First-principles data

| crystal | symmetry | system | method | remark | result |
|---|---|---|---|---|---|
| Cu2NbMg | No. 225 | - | HSE06 hybrid DFT | - | near-Fermi-level density of states (DOS, window half-width ≈ 0.2 eV) 0.432 states/eV per atom; Fermi velocity averaged over the Fermi surface 5.416 10⁵ m/s; Voigt–Reuss–Hill shear modulus 59.99 GPa; aggregate Young's modulus Y (VRH) 155.3 GPa; elastic constant C11 172.0 GPa; elastic constant C12 103.0 GPa |
| Cu4Al | R-3m | +1.8% shear strain between [0001] and [11-20] | LAK | - | near-Fermi-level density of states (DOS, window half-width ≈ 0.2 eV) 0.301 states/eV per atom |
| Ti3In5 | Cmmm | - | r2SCAN meta-GGA | - | near-Fermi-level density of states (DOS, window half-width ≈ 0.2 eV) 0.593 states/eV per atom; Voigt–Reuss–Hill shear modulus 51.42 GPa; aggregate Young's modulus Y (VRH) 130.3 GPa; Poisson's ratio (Hill) 0.267; polycrystalline longitudinal sound velocity 4.652 km s⁻¹; isotropic aggregate V_S 2.622 km s⁻¹ |
| Fe6NiCo | No. 65 | +6.75% [010]/[100] shear strain | r2SCAN+rVV10 | - | near-Fermi-level density of states (DOS, window half-width ≈ 0.2 eV) 0.581 states/eV per atom; spin polarization near the Fermi level -55.79 %; largest atomic spin magnetic moment 2.862 μ_B |
| Cu3Pd5 | No. 107 | at the lattice parameters of Ag5Cu3 | DFT (PBEsol) | - | near-Fermi-level density of states (DOS, window half-width ≈ 0.2 eV) 1.154 states/eV per atom; Voigt–Reuss–Hill shear modulus 40.12 GPa; aggregate Young's modulus Y (VRH) 107.5 GPa; elastic constant C11 144.2 GPa; elastic constant C12 91.81 GPa; elastic constant C13 100.0 GPa |
| V2ZnSe4 | No. 12 | (001) biaxial strain, ε = +1% | DFT (PBEsol) | - | near-Fermi-level density of states (DOS, window half-width ≈ 0.2 eV) 0.500 states/eV per atom; strain energy 1.319 meV atom⁻¹; average in-plane stress (tensile positive) 1.377 GPa |
| GaCoFeRu | No. 216 | - | HSE06 hybrid DFT | - | near-Fermi-level density of states (DOS, window half-width ≈ 0.2 eV) 0.501 states/eV per atom; spin polarization near the Fermi level -57.13 %; largest atomic spin magnetic moment 3.348 μ_B |
| Hf3Fe | Cmcm | +1% biaxial strain in the (001) plane | r2SCAN meta-GGA | - | near-Fermi-level density of states (DOS, window half-width ≈ 0.2 eV) 1.073 states/eV per atom; strain energy 1.985 meV atom⁻¹; average in-plane stress (tensile positive) 1.710 GPa |
| Al2W3Mo2Ta | No. 5 | (001) biaxial strain, ε = -1.5% | r2SCAN meta-GGA | - | near-Fermi-level density of states (DOS, window half-width ≈ 0.2 eV) 0.285 states/eV per atom; strain energy 12.71 meV atom⁻¹; average in-plane stress (tensile positive) -8.669 GPa |
| Ti2BN | No. 63 | uniaxial strain ∥ [010]: +1.5% | r2SCAN meta-GGA | - | near-Fermi-level density of states (DOS, window half-width ≈ 0.2 eV) 0.362 states/eV per atom; strain energy 2.129 meV atom⁻¹; longitudinal stress in uniaxial tension (+) or compression (−) 4.595 GPa |
| Hf4CoGa3 | Pmm2 | - | DFT (PBEsol) | - | near-Fermi-level density of states (DOS, window half-width ≈ 0.2 eV) 0.645 states/eV per atom |
| Sr2CuWO6 | I4/m | +1.5% biaxial strain in the (100) plane | TPSS | - | near-Fermi-level density of states (DOS, window half-width ≈ 0.2 eV) 0.299 states/eV per atom |
| FeSi | No. 221 | - | WC | doubtful | near-Fermi-level density of states (DOS, window half-width ≈ 0.2 eV) 0.322 states/eV per atom; Fermi velocity averaged over the Fermi surface 1.608 10⁵ m/s |
| Pt7Ag | Fm-3m | - | DFT-LDA | doubtful | near-Fermi-level density of states (DOS, window half-width ≈ 0.2 eV) 1.286 states/eV per atom |
| Co3PdSiGe3 | No. 8 | (100) biaxial strain, ε = -0.8% | HSE06 hybrid DFT | - | near-Fermi-level density of states (DOS, window half-width ≈ 0.2 eV) 0.255 states/eV per atom; strain energy 1.161 meV atom⁻¹; average in-plane stress (tensile positive) -1.847 GPa |
| ordered Hf0.2Zr0.8Zn | No. 123 | +1.6% [100] uniaxial strain, lateral dimensions fixed | r2SCAN+SOC | - | near-Fermi-level density of states (DOS, window half-width ≈ 0.2 eV) 0.260 states/eV per atom |